Crystal  Symmetry  System  Functional  Remark  Result
rhombohedral YOF  R-3m  S on O's site, in the growth that favours it most, with chemical potentials relative to the elements of -4.06 eV for S and -6.29 eV for O  r2SCAN with HSE06 band edges  not checked against measurements  formation energy with Fermi level at valence band top (charge +2) -1.24 eV; formation energy with Fermi level at valence band top (charge 0) 2.48 eV; formation energy with Fermi level at valence band top (charge -1) 8.47 eV; formation energy with Fermi level at valence band top (charge -2) 14.61 eV; formation energy with Fermi level at valence band top (charge -3) 21.02 eV; formation energy with Fermi level at valence band top (charge -4) 27.65 eV
wz-Al$_{0.67}$Sc$_{0.33}$N with a cation-site La concentration of 8.33%  -  (0001) film at +3% biaxial strain, one quasi-random Al28Sc16La4N48 cell, single domain  r2SCAN  not checked against measurements  piezoelectric constant e33 3.24 C/m²; piezoelectric constant e31 -0.62 C/m²; piezoelectric constant e15 -0.22 C/m²; piezoelectric constant e31,f of a clamped film -3.04 C/m²